Relaxed structures from a DFT study of these cases:
- an O vacancy with 2 N in place of 2 O beside it near the interface of orthorhombic Hf0.5Zr0.5O2(100) on amorphous SiO2
- an O vacancy near the interface of orthorhombic Hf0.5Zr0.5O2(100) on amorphous SiO2

They can include metastable forms and reference structures, such as a clean host or a free molecule. Learned potentials proposed many of the starting structures, and made any amorphous part.

A periodic cell (Hf25N2O171Si37Zr25), relaxed in r2SCAN:
260
Lattice="11.3069 0 0 0.0483 11.343 0 0 0 25.8547" pbc="T T T"
O 9.666 7.981 0.002
O 6.718 1.052 0.133
O 2.857 5.984 0.167
O 4.931 7.628 0.224
O 7.247 8.818 0.248
O 9.291 1.875 0.283
O 0.317 6.757 0.319
O 2.427 10.898 0.345
O 4.857 4.094 0.392
Zr 2.407 1.815 0.928
Zr 9.097 4.107 0.936
Hf 1.073 4.94 0.911
Hf 3.544 9.294 1.061
Zr 11.287 8.597 1.169
Hf 5.9 2.761 1.345
Zr 4.635 5.819 1.292
Zr 6.824 10.68 1.253
Hf 10.461 0.588 1.405
Hf 8.22 7.387 1.4
O 8.792 10.715 1.715
O 4.243 1.572 1.753
O 10.901 3.674 1.809
O 6.585 6.18 1.857
O 1.85 8.427 1.871
O 0.929 1.072 2.429
O 7.681 3.308 2.418
O 2.017 3.4 2.409
O 5.317 10.072 2.399
O 9.91 7.912 2.548
O 8.885 5.596 2.582
O 6.483 1.005 2.717
O 3.215 5.573 2.671
O 4.154 7.906 2.653
O 11.031 10.221 2.67
O 0.697 6.101 2.93
O 5.284 4.007 2.995
O 7.478 8.661 2.964
O 3.004 10.706 3.001
O 9.781 1.597 3.084
Zr 4.598 0.499 3.609
Zr 0.254 2.832 3.599
Zr 7.053 5.101 3.647
Zr 2.411 7.314 3.613
Zr 9.265 9.682 3.709
Hf 7.945 1.802 3.996
Hf 3.418 4.06 4.012
Hf 10.306 6.284 4.004
Hf 5.639 8.581 3.958
Hf 1.255 10.865 3.969
O 3.473 1.969 4.434
O 10.323 4.219 4.504
O 5.825 6.521 4.475
O 1.231 8.782 4.496
O 8.087 11.09 4.516
O 0.501 1.262 5.011
O 9.558 8.078 5.039
O 5.058 10.326 5.033
O 7.291 3.539 5.056
O 2.742 5.796 5.118
O 1.662 3.54 5.219
O 8.464 5.808 5.232
O 3.917 8.068 5.246
O 6.154 1.291 5.283
O 10.704 10.366 5.28
O 9.157 1.994 5.735
O 4.678 4.235 5.703
O 0.182 6.517 5.708
O 6.95 8.8 5.672
O 2.481 11.065 5.689
Zr 2.285 1.777 6.278
Zr 9.107 4.061 6.293
Zr 4.566 6.334 6.269
Zr 0.042 8.623 6.271
Zr 6.864 10.897 6.28
Hf 10.331 0.606 6.632
Hf 5.863 2.86 6.641
Hf 1.354 5.118 6.644
Hf 8.11 7.421 6.588
Hf 3.653 9.672 6.608
O 6.418 6.221 7.147
O 4.134 1.746 7.181
O 10.932 3.995 7.166
O 1.9 8.583 7.154
O 8.671 10.794 7.187
O 0.805 1.101 7.585
O 9.873 7.939 7.613
O 7.613 3.448 7.737
O 3.127 5.641 7.677
O 5.414 10.219 7.684
O 4.306 7.935 7.822
O 6.551 1.149 7.879
O 1.952 3.372 7.908
O 8.796 5.683 7.873
O 11.001 10.19 7.899
O 0.732 6.295 8.337
O 7.499 8.538 8.322
O 3.044 10.783 8.327
O 9.729 1.808 8.357
O 5.248 3.974 8.425
Zr 2.466 7.436 8.824
Zr 4.753 0.611 8.937
Zr 0.132 2.867 8.94
Zr 6.969 5.212 8.916
Zr 9.206 9.696 8.969
Hf 10.213 6.449 9.193
Hf 1.218 10.81 9.179
Hf 3.428 3.957 9.296
Hf 5.696 8.695 9.283
Hf 7.893 1.952 9.358
O 1.229 8.759 9.818
O 3.474 1.916 9.886
O 10.451 4.468 9.907
O 5.832 6.664 9.861
O 8.373 0.004 10.002
O 0.527 1.197 10.092
O 2.675 5.769 10.216
O 9.641 8.104 10.187
O 3.743 8.165 10.345
O 5.017 10.377 10.33
O 6.18 1.311 10.399
O 8.386 5.967 10.414
O 7.247 3.716 10.49
O 10.743 10.338 10.526
O 1.587 3.485 10.576
O 7.114 9.108 10.861
O 9.249 2.298 11.046
O 2.315 10.931 10.996
O 4.48 4.167 11.076
O 0.188 6.693 11.266
Zr 4.4 6.39 11.396
Zr 2.159 1.517 11.471
Zr 9.053 4.315 11.512
Zr 6.726 11.087 11.635
Hf 9.959 0.478 11.684
Hf 1.316 5.162 11.711
Zr 0.269 8.77 11.657
Hf 8.114 7.583 11.813
Hf 3.715 9.435 12.044
Hf 5.877 3.534 12.397
O 0.239 1.612 12.577
O 10.927 4.202 12.611
O 5.984 5.652 12.562
O 9.596 8.59 12.632
O 8.362 11.341 12.64
N 4.718 7.846 12.73
O 8.894 5.925 12.931
O 2.737 5.955 12.928
O 5.963 1.548 12.991
N 1.907 9.043 13.001
O 3.336 1.119 13.061
O 5.135 10.593 13.097
O 10.807 10.604 13.2
O 1.855 3.411 13.289
O 7.805 3.797 13.332
Si 0.26 2.961 13.423
O 7.086 7.95 13.429
Si 4.756 0.738 13.732
O 4.447 3.587 13.795
Si 5.88 6.883 13.809
Si 9.99 9.445 13.968
Si 8.17 5.179 14.216
Si 3.015 3.56 14.498
Si 3.09 6.298 14.551
O 11.149 8.465 14.567
Si 1.45 8.753 14.626
O 6.918 5.941 14.83
O 11.014 2.853 14.883
O 4.625 6.589 14.869
O 8.9 9.631 15.133
O 2.123 7.395 15.161
O 2.646 4.914 15.269
O 4.774 0.85 15.368
O 9.218 5.01 15.439
O 2.738 2.368 15.552
O 0.251 0.49 15.9
O 1.629 9.736 15.943
Si 10.956 1.929 16.201
Si 4.046 1.907 16.393
O 9.515 7.434 16.545
O 9.402 1.742 16.581
O 4.911 3.281 16.602
Si 9.152 9.004 16.626
Si 9.513 5.849 16.801
Si 0.567 10.556 16.857
O 10.476 9.771 17.191
O 7.391 3.18 17.307
O 0.449 2.707 17.365
O 10.888 5.21 17.378
O 7.786 9.226 17.496
Si 5.94 3.682 17.784
O 3.664 1.39 17.882
Si 8.598 2.289 17.867
O 8.488 5.574 17.994
O 5.979 5.241 18.246
Si 11.052 3.858 18.261
O 1.084 11.114 18.303
O 8.011 1.036 18.696
O 9.638 3.191 18.743
Si 7.298 5.859 19.01
Si 7.112 8.959 18.966
O 5.535 2.768 19.058
O 5.494 9.061 19.231
Si 4.252 1.835 19.347
O 7.386 7.424 19.359
O 0.681 4.18 19.511
O 1.268 6.819 19.703
Si 0.417 10.881 19.777
O 10.183 11.32 19.761
Si 8.548 0.123 19.918
O 7.848 10.03 19.941
O 0.515 9.296 19.991
O 4.724 0.502 20.103
O 3.295 2.633 20.405
O 7.48 5.073 20.408
Si 1.183 5.375 20.44
O 3.066 8.687 20.381
Si 1.525 8.187 20.541
Si 4.671 8.758 20.618
O 1.082 0.325 21.004
O 2.671 5.09 20.965
O 5.11 4.308 21.232
O 8.243 0.904 21.284
Si 3.592 3.873 21.445
O 5.172 7.402 21.356
Si 4.726 0.139 21.685
Si 6.618 4.592 21.686
O 0.195 5.493 21.718
O 5.031 9.9 21.713
O 1.05 7.939 22.077
O 7.291 3.234 22.225
O 3.312 0.451 22.351
O 5.869 0.993 22.442
Si 7.351 1.637 22.385
Si 1.717 0.611 22.465
O 6.52 5.741 22.832
Si 0.446 6.632 22.844
Si 5.467 6.976 22.897
O 3.38 3.632 23.036
O 1.388 2.091 23.057
O 1.247 10.906 23.611
O 4.098 6.626 23.669
O 10.389 6.789 23.685
O 6.164 8.186 23.745
O 8.126 1.383 23.786
O 1.608 6.22 23.869
Si 2.47 2.801 24.09
Si 2.834 6.925 24.673
O 3.264 1.685 24.931
O 2.664 8.458 25.157
Si 5.866 8.652 25.247
Si 1.137 11.083 25.205
Si 7.92 1.892 25.275
Si 10.171 6.436 25.267
O 1.837 3.554 25.439
O 10.662 4.781 25.495
O 7.422 3.394 25.628
O 5.197 10.083 25.622
O 0.575 1.202 25.741
O 8.624 5.89 25.814
O 11.187 10.246 25.841

A periodic cell (Hf25N2O171Si37Zr25, charge +1, net moment 1 μB), relaxed in r2SCAN:
260
Lattice="11.3069 0 0 0.0483 11.343 0 0 0 25.8547" pbc="T T T"
O 9.655 7.98 0.002
O 11.173 10.255 -0.001
O 6.715 1.048 0.148
O 2.849 5.984 0.175
O 4.918 7.635 0.243
O 9.286 1.866 0.283
O 0.304 6.753 0.329
O 7.236 8.819 0.258
O 4.85 4.085 0.4
O 2.418 10.897 0.36
Zr 2.407 1.814 0.933
Zr 9.091 4.1 0.936
Hf 1.065 4.937 0.905
Hf 3.531 9.29 1.067
Zr 11.275 8.598 1.168
Zr 4.629 5.811 1.29
Zr 6.815 10.677 1.265
Hf 10.457 0.588 1.415
Hf 5.899 2.754 1.351
Hf 8.212 7.385 1.401
O 8.785 10.715 1.732
O 4.239 1.568 1.768
O 10.897 3.674 1.819
O 6.578 6.175 1.856
O 1.835 8.43 1.885
O 0.924 1.073 2.444
O 7.676 3.304 2.421
O 2.017 3.401 2.42
O 5.309 10.075 2.415
O 9.901 7.912 2.547
O 8.882 5.593 2.589
O 6.477 1.004 2.74
O 3.216 5.581 2.678
O 4.133 7.923 2.686
O 11.029 10.219 2.682
O 0.697 6.108 2.943
O 5.278 4.004 3.004
O 7.467 8.658 2.977
O 2.995 10.712 3.023
O 9.778 1.599 3.098
Zr 4.587 0.495 3.616
Zr 0.256 2.828 3.6
Zr 7.046 5.101 3.642
Zr 2.389 7.317 3.619
Zr 9.254 9.683 3.709
Hf 7.946 1.797 4.006
Hf 3.413 4.066 4.008
Hf 10.3 6.291 4.004
Hf 5.629 8.582 3.97
Hf 1.249 10.861 3.986
O 3.474 1.972 4.455
O 10.332 4.219 4.52
O 5.819 6.527 4.473
O 1.232 8.787 4.527
O 8.088 11.09 4.541
O 0.498 1.259 5.032
O 9.556 8.075 5.032
O 7.293 3.539 5.055
O 2.741 5.801 5.122
O 5.048 10.33 5.051
O 1.658 3.545 5.225
O 8.464 5.805 5.228
O 6.157 1.29 5.323
O 3.934 8.073 5.314
O 10.682 10.367 5.287
O 4.671 4.241 5.713
O 0.174 6.518 5.725
O 6.949 8.816 5.694
O 2.476 11.068 5.725
O 9.152 1.99 5.76
Zr 2.289 1.781 6.269
Zr 9.123 4.063 6.283
Zr 4.561 6.331 6.283
Zr 11.335 8.635 6.297
Zr 6.838 10.892 6.291
Hf 10.321 0.584 6.64
Hf 5.869 2.877 6.634
Hf 1.362 5.128 6.639
Hf 8.097 7.41 6.559
Hf 3.664 9.678 6.654
O 6.416 6.191 7.097
O 4.136 1.746 7.201
O 10.947 4.007 7.207
O 1.893 8.623 7.201
O 8.619 10.797 7.255
O 0.791 1.122 7.604
O 9.815 7.965 7.597
O 7.621 3.467 7.712
O 3.131 5.657 7.681
O 5.418 10.251 7.716
O 1.992 3.37 7.909
O 8.803 5.67 7.867
O 10.976 10.205 7.877
O 6.542 1.188 7.978
O 4.274 8.001 7.957
O 0.74 6.322 8.337
O 9.751 1.835 8.379
O 5.274 3.937 8.423
O 7.424 8.394 8.377
O 3.051 10.841 8.375
Zr 4.75 0.637 8.918
Zr 0.176 2.848 8.923
Zr 6.955 5.251 8.887
Zr 2.451 7.441 8.877
Zr 9.014 9.71 9.043
Hf 10.202 6.489 9.148
Hf 1.179 10.79 9.121
Hf 7.932 2.046 9.335
Hf 3.473 3.987 9.29
Hf 5.7 8.589 9.452
O 5.614 6.505 9.727
O 1.171 8.804 9.79
O 8.34 0.164 10.045
O 3.547 1.924 9.98
O 10.589 4.539 9.987
O 0.598 1.158 10.135
O 9.785 8.174 10.121
O 2.713 5.731 10.197
O 7.343 3.793 10.443
O 8.382 6.08 10.424
O 10.652 10.41 10.45
O 5.076 10.455 10.382
O 1.616 3.41 10.524
O 6.218 1.556 10.617
O 3.503 8.121 10.591
O 7.51 9.309 10.702
O 9.335 2.386 11.035
O 2.347 10.855 11.037
O 4.561 4.239 11.076
O 0.077 6.719 11.157
Zr 2.2 1.52 11.488
Zr 9.092 4.411 11.517
Hf 1.14 5.136 11.481
Zr 4.397 6.359 11.545
Zr 11.31 8.755 11.484
O 5.624 8.139 11.565
Zr 6.858 11.165 11.647
Hf 10.009 0.56 11.657
Hf 7.733 7.566 11.895
Hf 3.753 9.657 11.923
Hf 6.001 3.247 12.163
O 6.273 5.75 12.384
O 0.274 1.577 12.633
O 9.397 8.508 12.623
O 8.426 0.062 12.693
O 10.968 4.186 12.656
O 2.369 6.034 12.761
O 3.423 0.845 13.008
O 8.822 5.862 13.027
O 10.881 10.399 13.033
O 6.034 1.388 13.093
O 1.968 3.305 13.209
N 2.055 9.087 13.158
O 5.261 10.414 13.165
O 7.831 3.639 13.256
Si 0.354 2.956 13.441
O 4.572 3.471 13.597
Si 4.823 0.557 13.793
N 4.447 6.918 13.758
O 7.06 7.814 13.75
Si 6.056 6.57 13.885
Si 9.956 9.35 13.895
Si 8.147 4.959 14.231
Si 2.989 6.333 14.27
Si 3.18 3.524 14.363
O 11.134 8.381 14.495
Si 1.397 8.711 14.743
O 11.156 2.873 14.918
O 6.738 5.487 14.889
O 2.922 4.938 15.075
O 2.098 7.325 15.145
O 8.939 9.637 15.104
O 4.767 0.74 15.414
O 2.838 2.389 15.462
O 9.16 4.921 15.481
O 0.268 0.457 15.91
O 1.541 9.641 16.065
Si 11.026 1.926 16.215
Si 4.078 1.885 16.38
O 9.486 7.399 16.481
O 9.46 1.773 16.558
O 4.987 3.232 16.552
Si 9.112 8.975 16.598
Si 9.514 5.818 16.802
Si 0.494 10.544 16.922
O 10.402 9.757 17.222
O 7.439 3.181 17.307
O 10.907 5.182 17.336
O 0.512 2.687 17.393
O 7.731 9.177 17.442
Si 5.977 3.659 17.765
O 3.639 1.423 17.869
Si 8.646 2.285 17.856
O 8.528 5.581 18.031
O 6.007 5.225 18.208
Si 11.091 3.851 18.26
O 1.016 11.13 18.342
O 8.044 1.022 18.655
O 9.681 3.179 18.742
Si 7.075 8.946 18.935
O 5.536 2.762 19.035
Si 7.303 5.85 19.014
O 5.461 9.051 19.211
Si 4.237 1.852 19.339
O 7.356 7.418 19.345
O 0.708 4.205 19.503
O 1.277 6.837 19.714
Si 0.381 10.883 19.83
O 10.149 11.307 19.827
Si 8.513 0.117 19.911
O 7.817 10.025 19.888
O 0.498 9.299 20.021
O 4.698 0.514 20.094
O 3.288 2.655 20.395
O 7.474 5.07 20.412
O 3.054 8.716 20.401
Si 1.193 5.393 20.451
Si 1.522 8.199 20.565
Si 4.662 8.771 20.62
O 1.057 0.342 21.03
O 2.677 5.109 20.987
O 5.112 4.304 21.226
O 8.162 0.906 21.258
O 5.157 7.415 21.361
Si 3.593 3.882 21.451
Si 4.71 0.153 21.679
Si 6.614 4.599 21.697
O 0.191 5.498 21.718
O 5.05 9.919 21.698
O 1.053 7.939 22.1
O 7.291 3.248 22.246
O 3.294 0.44 22.351
O 5.825 1.032 22.448
Si 7.318 1.648 22.389
Si 1.705 0.616 22.486
O 6.506 5.753 22.834
Si 0.439 6.628 22.854
Si 5.452 6.987 22.901
O 3.387 3.629 23.041
O 1.386 2.097 23.076
O 1.236 10.908 23.628
O 4.085 6.633 23.677
O 10.378 6.784 23.69
O 8.101 1.37 23.783
O 6.147 8.195 23.755
O 1.595 6.21 23.884
Si 2.476 2.803 24.097
Si 2.82 6.925 24.68
O 3.266 1.684 24.942
O 2.646 8.456 25.171
Si 1.128 11.086 25.219
Si 7.914 1.884 25.274
Si 10.161 6.433 25.27
Si 5.853 8.656 25.258
O 1.84 3.554 25.447
O 10.656 4.776 25.498
O 7.418 3.386 25.631
O 5.185 10.086 25.639
O 0.573 1.207 25.758
O 8.617 5.886 25.822

A periodic cell (Hf25N2O171Si37Zr25, charge +5, net moment 1 μB), relaxed in r2SCAN:
260
Lattice="11.3069 0 0 0.0483 11.343 0 0 0 25.8547" pbc="T T T"
O 11.138 10.282 0.028
O 6.691 1.064 0.126
O 2.817 6.006 0.128
O 4.895 7.662 0.213
O 9.265 1.852 0.253
O 0.277 6.747 0.299
O 7.218 8.824 0.267
O 4.831 4.084 0.392
O 2.405 10.911 0.357
Hf 1.05 4.933 0.829
Zr 2.421 1.823 0.894
Zr 9.085 4.09 0.876
Hf 3.515 9.279 0.99
Zr 11.264 8.592 1.131
Zr 4.608 5.834 1.211
Zr 6.801 10.695 1.218
Hf 5.904 2.756 1.313
Hf 10.444 0.596 1.392
Hf 8.206 7.386 1.373
O 8.77 10.71 1.741
O 4.242 1.575 1.772
O 10.891 3.683 1.796
O 6.551 6.184 1.844
O 1.826 8.439 1.878
O 7.677 3.321 2.4
O 2.023 3.415 2.416
O 5.338 10.097 2.421
O 0.915 1.086 2.451
O 9.901 7.919 2.536
O 8.873 5.601 2.579
O 6.493 1.024 2.717
O 3.244 5.599 2.655
O 4.142 7.948 2.667
O 11.031 10.219 2.673
O 0.701 6.12 2.948
O 5.288 3.978 3.019
O 7.479 8.618 3.008
O 3.005 10.728 3.041
O 9.777 1.611 3.096
Zr 0.26 2.848 3.542
Zr 4.596 0.509 3.569
Zr 7.031 5.11 3.585
Zr 2.392 7.32 3.557
Zr 9.245 9.693 3.658
Hf 5.628 8.591 3.935
Hf 1.247 10.881 3.939
Hf 7.945 1.818 3.954
Hf 3.419 4.072 3.957
Hf 10.291 6.298 3.957
O 3.47 1.975 4.463
O 10.325 4.235 4.507
O 5.815 6.526 4.494
O 1.258 8.793 4.53
O 8.082 11.102 4.525
O 0.506 1.283 5.031
O 9.572 8.09 5.049
O 7.304 3.558 5.05
O 2.752 5.813 5.116
O 5.056 10.342 5.054
O 1.657 3.567 5.217
O 8.449 5.834 5.231
O 6.154 1.308 5.304
O 3.951 8.082 5.325
O 10.689 10.384 5.259
O 4.679 4.255 5.714
O 0.16 6.521 5.735
O 6.957 8.82 5.719
O 2.456 11.072 5.745
O 9.157 2.014 5.758
Zr 2.297 1.802 6.212
Zr 9.128 4.082 6.22
Zr 4.59 6.321 6.226
Zr 0.056 8.633 6.209
Zr 6.861 10.899 6.219
Hf 10.369 0.632 6.546
Hf 8.135 7.427 6.539
Hf 5.904 2.901 6.58
Hf 1.365 5.141 6.587
Hf 3.66 9.688 6.597
O 4.143 1.793 7.194
O 10.944 3.996 7.182
O 6.428 6.271 7.172
O 1.899 8.591 7.199
O 8.68 10.839 7.181
O 0.809 1.148 7.612
O 7.649 3.462 7.728
O 3.129 5.671 7.7
O 9.869 7.977 7.662
O 5.427 10.254 7.707
O 11.048 10.206 7.836
O 6.553 1.2 7.937
O 1.991 3.393 7.915
O 8.816 5.701 7.879
O 4.258 8.015 7.998
O 9.771 1.764 8.434
O 5.285 3.996 8.41
O 0.735 6.308 8.385
O 7.523 8.557 8.408
O 3.076 10.861 8.385
Zr 4.755 0.71 8.835
Zr 2.421 7.463 8.826
Zr 9.217 9.77 8.836
Zr 0.151 2.922 8.889
Zr 7.004 5.216 8.863
Hf 1.203 10.92 9.075
Hf 3.456 4.052 9.201
Hf 10.188 6.471 9.18
Hf 7.944 1.943 9.299
Hf 5.744 8.724 9.261
O 5.763 6.646 9.796
O 10.434 4.47 9.917
O 1.316 8.844 9.87
O 8.19 11.255 9.939
O 3.567 2.007 9.952
O 0.612 1.288 10.15
O 2.769 5.824 10.257
O 9.646 8.185 10.284
O 5.096 10.52 10.316
O 7.364 3.719 10.429
O 10.692 10.462 10.38
O 8.399 6.02 10.476
O 6.232 1.483 10.631
O 1.65 3.58 10.587
O 3.935 8.223 10.8
O 4.681 4.279 11.036
O 2.241 11.012 10.991
O 9.269 2.243 11.127
O 6.954 8.965 11.088
O 0.198 6.689 11.197
Zr 4.539 6.287 11.342
Zr 2.23 1.678 11.447
Zr 11.284 8.765 11.416
Zr 9.105 4.308 11.508
Hf 10.169 0.548 11.721
Hf 1.361 5.23 11.722
Hf 3.768 10.005 11.729
Zr 6.936 11.027 11.672
Hf 8.066 7.521 11.982
Hf 6.034 3.011 12.078
O 6.171 6.312 12.484
O 11.021 4.204 12.645
O 8.613 11.204 12.61
O 0.399 1.608 12.661
O 3.517 0.721 12.856
O 2.778 6.208 12.933
O 9.714 8.288 12.851
O 8.785 5.77 13.03
N 2.06 9.059 12.966
O 11.02 10.305 13.019
O 6.131 1.203 13.123
O 5.234 10.277 13.132
O 7.66 3.649 13.233
O 1.997 3.484 13.286
Si 0.396 2.994 13.482
O 4.58 3.298 13.461
Si 4.858 0.436 13.795
O 7.214 8.07 13.797
Si 10.171 9.313 14.039
Si 6.182 6.9 14.056
N 2.378 9.338 14.058
Si 8.067 4.916 14.252
Si 3.305 3.498 14.389
O 4.638 7.211 14.441
Si 3.246 6.387 14.528
O 0.041 8.468 14.812
O 11.157 2.755 14.909
O 6.735 5.624 14.873
O 3.306 4.92 15.135
O 9.062 9.643 15.131
O 4.689 0.591 15.389
O 2.879 2.345 15.418
O 9.09 4.833 15.474
O 2.244 7.211 15.48
Si 1.447 8.583 15.528
O 0.34 0.289 15.983
Si 11.106 1.807 16.231
Si 4.073 1.772 16.391
O 9.419 7.34 16.436
O 9.542 1.649 16.541
O 5.076 3.047 16.506
Si 9.025 8.92 16.628
Si 9.484 5.749 16.798
O 1.501 9.477 16.824
O 10.915 5.131 17.237
Si 0.304 10.56 17.23
O 0.609 2.676 17.313
O 7.496 2.988 17.347
O 7.587 9.101 17.35
O 10.239 9.709 17.377
Si 6.03 3.479 17.77
O 3.582 1.348 17.862
Si 8.752 2.141 17.87
O 8.55 5.484 18.048
Si 11.152 3.815 18.195
O 6.039 5.054 18.154
O 0.487 0.112 18.534
O 8.283 0.822 18.642
O 9.776 3.095 18.695
Si 6.951 8.859 18.867
O 5.529 2.605 19.022
Si 7.281 5.746 18.992
O 7.247 7.325 19.214
O 5.353 8.994 19.168
Si 4.179 1.782 19.356
O 0.755 4.224 19.424
O 1.27 6.848 19.671
O 7.694 9.904 19.837
O 0.629 9.36 19.873
Si 0.217 10.898 20.041
Si 8.46 11.308 20.006
O 4.584 0.449 20.135
O 3.254 2.652 20.372
O 7.469 5.035 20.419
Si 1.187 5.403 20.409
O 9.98 11.006 20.377
Si 1.511 8.204 20.534
O 3.051 8.673 20.485
Si 4.653 8.745 20.635
O 2.658 5.12 20.978
O 0.986 0.392 21.12
O 7.834 0.874 21.174
O 5.097 4.305 21.151
O 5.196 7.392 21.344
Si 3.582 3.89 21.41
Si 4.647 0.106 21.726
Si 6.58 4.581 21.692
O 0.161 5.502 21.659
O 5.075 9.89 21.708
O 0.917 7.982 22.032
O 7.214 3.23 22.281
O 3.231 0.331 22.414
Si 7.175 1.632 22.398
Si 1.668 0.608 22.549
O 5.675 1.053 22.538
O 6.465 5.714 22.85
Si 0.371 6.645 22.786
Si 5.453 6.978 22.885
O 3.409 3.639 23.011
O 1.396 2.097 23.129
O 8.051 1.329 23.743
O 4.062 6.679 23.656
O 10.323 6.77 23.651
O 6.171 8.174 23.745
O 1.161 10.893 23.66
O 1.547 6.262 23.824
Si 2.518 2.819 24.076
Si 2.777 6.946 24.62
O 3.312 1.716 24.952
Si 7.898 1.875 25.222
Si 10.134 6.433 25.226
O 2.6 8.47 25.159
Si 5.857 8.664 25.224
Si 1.097 11.095 25.234
O 1.857 3.563 25.429
O 10.637 4.768 25.456
O 7.412 3.382 25.602
O 5.182 10.093 25.617
O 0.569 1.225 25.776
O 8.6 5.885 25.811
O 9.639 7.982 25.837
